Calculated properties

Calculations on the Mg_Cu–S_Cu defect pair in Cu (Fm-3m) (108-site supercell, pair separation 4.40 Å, lattice-site separation 4.37 Å, 2 common host neighbors) with DFT-r2SCAN yield an excess relaxation volume of the pair over the two separated defects combined of 0.3 Å^3, a maximum displacement d_max of the host atoms of 0.06 Å, a QTAIM atomic charge q(Mg) of 1.53 e, a shortest magnesium-copper distance of 2.57 Å, an off-center displacement of Mg of 0.02 Å and a QTAIM atomic charge q(S) of -0.75 e.